Calculated properties

Sr3Nb2O8 (11-20) (R-3m) | DFT (r2SCAN) | surface energy per unit area 0.74 J m⁻²
LaWBO6 (P21), (100) surface, atoms: as cut | band alignment in G0W0 (on r²SCAN's bands) | G0W0 ionization potential 9.44 eV | EA (G0W0) 3.13 eV
In8As7P (F-43m) | hybrid DFT (HSE06) | calculated E_gap with SO coupling 0.34 eV | ρ 5.44 g/cm³ | formation energy ΔE_cp relative to the most competing phases 3 meV/atom
ZrAl2Ge (110) (I4/mmm) | DFT-PBEsol | surface energy per unit area 1.40 J m⁻²